Calculated properties

## Ti2Ga3Al in Cmmm
r2SCAN results
G: 78.3 GPa
E-modulus: 192 GPa
Poisson's ratio: 0.23
density: 5.96 g cm⁻³
incompressibility K: 117 GPa
universal anisotropy index (5G_V/G_R + K_V/K_R − 6): 0.07

## PtAuZn2 in I4/mmm, No. 139
r2SCAN results
DOS at E_F with SOC: 0.31 per eV per atom

## Mg2Ir2P in P4/mbm, No. 127
r2SCAN results
volume per atom: 16.0 Å3/atom

## SrCaRu2Si4 in Pm, No. 6
r2SCAN results
mean Bader atomic volume of strontium: 17.5 Å^3
mean Bader atomic volume of calcium: 13.6 Å^3
mean Bader atomic volume of ruthenium: 21.7 Å^3
mean Bader atomic volume of silicon: 18.7 Å^3

## Ti2Nb3Al3 in Pmmm, No. 47
r2SCAN results
interband part of Im ε(ω) at a photon energy of 0.5 eV: 92
interband part of Im ε(ω) at a photon energy of 0.75 eV: 64
interband part of Im ε(ω) at a photon energy of 1 eV: 52
interband part of Im ε(ω) at a photon energy of 1.25 eV: 41
interband part of Im ε(ω) at a photon energy of 1.5 eV: 34
interband part of Im ε(ω) at a photon energy of 2 eV: 20

## Ca5MnBr12 in C2/m, No. 12
r2SCAN+U+rVV10 results
effective mass of electrons along the crystallographic a axis: 1.8 m₀
m_e* along b: 1.8 m₀

## MgIrB in P-6m2
r2SCAN results
interband part of Im ε(ω) at a photon energy of 3 eV: 15
interband part of Im ε(ω) at a photon energy of 5 eV: 7.3

## LiSrRhH6 in F-43m, No. 216
r2SCAN + SOC results
bandgap (r2SCAN, SOC included): 3.40 eV

## C16H28N2O4 in P-1, No. 2
r2SCAN+rVV10 results
m* of holes at 11° from the c-axis: 22 m₀
hole effective mass at 19° from the normal to the bc plane: 44 m₀

## MnCu4 in I4/m, No. 87
r2SCAN results
remark: metallic, and in good metals electrons carry most of the heat
ratio of bulk modulus to shear modulus: 2.46
longitudinal acoustic velocity: 5.09 km/s
shear wave velocity: 2.61 km/s
average acoustic velocity: 2.93 km/s
Debye temperature θ_D: 380 K
minimum phonon thermal conductivity: 1.1 W/(m K)

## CsCrH4 in C2/m, No. 12
r2SCAN results
mean Bader atomic volume of cesium: 38.5 Å^3
mean Bader atomic volume of chromium: 10.9 Å^3
mean Bader atomic volume of hydrogen: 10.6 Å^3

## Pt5AgZn4 in P4/mmm, No. 123
r2SCAN results
unscreened intraband plasma energy: 7.11 eV
−ε_1/ε_2 at 633 nm: 0.40
solar absorptivity of the opaque material: 33 %
fraction of daylight transmitted by a 10-nm-thick film: 28 %
width of the energy range where the principal components of Re ε differ in sign: 0.00 eV
interband ε_2 averaged over 800–2500 nm: 19

## CuAsTe in C2/m
r2SCAN results
DOS(E_F): 0.34 per eV per atom

## Ba3As2O6 in P-1
r2SCAN results
Bader partial charge averaged over Ba sites: 1.60 e
Bader partial charge averaged over As sites: 1.64 e
Bader partial charge averaged over O sites: -1.35 e

## K2CuF4 (potassium tetrafluorocuprate(II)) in I4/mmm, No. 139
r2SCAN+U results
V_zz(K): -0.87 ×10²¹ V/m²
potassium electric field gradient (EFG) asymmetry parameter: 0.00
K NQCC (absolute value): 1.26 MHz
highest ν_NQR(K): 0.631 MHz
V_zz(Cu): 28.5 ×10²¹ V/m²
copper electric field gradient (EFG) asymmetry parameter: 0.00

## Cs2K2HgBi2 in R-3m, No. 166
r2SCAN+rVV10 results
basal-plane hole effective mass: 1.5 m₀
effective mass of holes in the c direction: 1.7 m₀